Calculated properties

| compound | symmetry | case | method | remark | result |
|---|---|---|---|---|---|
| cubic YAg4Al | F-43m | - | LDA | doubtful: the average over energy may be far from the value at the Fermi level itself, and can even change the other way | density of states within about 0.2 eV of the Fermi level 0.173 states/eV per atom |
| In2NSb | R3m | - | v2-sregTM | doubtful | density of states within about 0.2 eV of the Fermi level 0.363 states/eV per atom; mean Fermi velocity 4.271 10⁵ m/s |
| Ni3Sn-type Ti3In | - | - | rSCAN | - | density of states within about 0.2 eV of the Fermi level 0.888 states/eV per atom |
| LaAg2GeSi | I4mm | -1.2% biaxial strain in the (001) plane | rev-vdW-DF2 | - | density of states within about 0.2 eV of the Fermi level 0.246 states/eV per atom |
| orthorhombic TiNb2TaC4 | Pmmm | - | PBEsol | - | density of states within about 0.2 eV of the Fermi level 0.346 states/eV per atom; shear modulus (Hill average) 221.1 GPa; Young's modulus (Hill average) 537.0 GPa; Poisson's ratio (Hill average) 0.214; longitudinal speed of sound in a polycrystal 8.246 km/s; transverse speed of sound in a polycrystal 4.973 km/s |
| trigonal LiRhTe2 | P-3m1 | - | r2SCAN+rVV10 | - | density of states within about 0.2 eV of the Fermi level 0.220 states/eV per atom; mean Fermi velocity 3.209 10⁵ m/s |
| monoclinic Ti3Mo5 | C2 | - | r2SCAN+SOC | - | density of states within about 0.2 eV of the Fermi level 0.890 states/eV per atom |
| monoclinic ordered SrZnInAl1.5Ga0.5 | C2 | using the Sr2Zn2In2Cd3Ga cell parameters | rev-vdW-DF2 | - | density of states within about 0.2 eV of the Fermi level 0.353 states/eV per atom |